formula, space group, system, functional, remark, result, experiment
beta-Ge3N4, P63/m, shear strain of +1.2% between the [1-100] and [11-20] directions, HSE06, doubtful: two programs disagree under PBEsol, hole mass (harmonic mean over directions) 6.339 m_e, -
Ta2O5, P-1, -, HSE06+D3, doubtful, hole mass (harmonic mean over directions) 1.066 m_e, -
AgNbO3, R-3, -, PBEsol, -, hole mass (harmonic mean over directions) 2.062 m_e, -
zinc-blende InP, F-43m, shear strain of +2.25% between the [001] and [110] directions, r2SCAN, -, hole mass (harmonic mean over directions) 0.175 m_e; energy relative to the unstrained cell 1.886 meV/atom; shear stress 1.044 GPa, "unstrained InP (zincblende, F-43m): hole mass = 0.6 m_e"
NbSeSH, R3m, "under uniaxial strain of -4.5% in the [11-20] direction, other dimensions fixed", r2SCAN+D3(BJ), -, "hole mass (harmonic mean over directions) 0.723 m_e; energy relative to the unstrained cell 25.22 meV/atom; uniaxial stress, positive in tension -12.05 GPa", -
BaSr2CaS4, Cmmm, -, PBEsol+D3, -, hole mass (harmonic mean over directions) 0.481 m_e, -
C8H6Se2, P21/c, external pressure of 3 GPa, r2SCAN+D3(BJ), -, hole mass (harmonic mean over directions) 1.565 m_e, -
C6H6N2O2Se, P-1, -, LDA, -, hole mass (harmonic mean over directions) 3.097 m_e, -
Br, I-43m, -, r2SCAN+D3(BJ), -, hole mass (harmonic mean over directions) 1.552 m_e, -
RbKZnTe, F-43m, at the lattice parameters of RbKHgTe, PBEsol, -, hole mass (harmonic mean over directions) 0.524 m_e; shear modulus (Hill average) 8.65 GPa; Young's modulus (Hill average) 21.69 GPa; elastic constant C11 22.01 GPa; elastic constant C12 10.97 GPa, -
SnH3Br, Cmc21, -, PBEsol+D3(BJ), -, hole mass (harmonic mean over directions) 0.890 m_e, -
Cu6TaVTe8, P-4m2, -, r2SCAN, -, hole mass (harmonic mean over directions) 0.429 m_e, -